Simulation summary

Calculations on Mg2WO5 (Cmcm, #63) with AFQMC on cohesion (with the RPA's size correction) yield an AFQMC cohesive energy of 5.792 eV/atom and a proportion of the cohesion energy arising from correlation effects of 40 %. Calculations on CaBeO2 (I-42d, #122) with AFQMC on cohesion (with the RPA's size correction) yield an AFQMC cohesive energy of 5.651 eV/atom and a proportion of the cohesion energy arising from correlation effects of 29 %. With AFQMC on cohesion (with the RPA's size correction), we obtain for SrSn3S4 (Pm, #6) an AFQMC cohesive energy of 3.98 eV/atom and a proportion of the cohesion energy arising from correlation effects of 46 %. Calculations on Sr3(AsO4)2 (R-3m) with AFQMC on cohesion (with the RPA's size correction) yield an AFQMC cohesive energy of 5.127 eV/atom and a proportion of the cohesion energy arising from correlation effects of 41 %. With AFQMC on cohesion (with the RPA's size correction), we obtain for AlPO4 (P21) an AFQMC cohesive energy of 5.879 eV/atom and a proportion of the cohesion energy arising from correlation effects of 32 %. With AFQMC on cohesion (with the RPA's size correction), we obtain for cubic potassium aluminate an AFQMC cohesive energy of 5.26 eV/atom and a proportion of the cohesion energy arising from correlation effects of 31 %. Calculations on K3Cu3P2 (R-3m, #166) with AFQMC on cohesion (with the RPA's size correction) yield an AFQMC cohesive energy of 2.95 eV/atom and a proportion of the cohesion energy arising from correlation effects of 59 %. With AFQMC on cohesion (with the RPA's size correction), we obtain for zinc telluride an AFQMC cohesive energy of 2.47 eV/atom and a proportion of the cohesion energy arising from correlation effects of 45.7 %. Measurements on it find a cohesive energy of 2.4 eV per atom.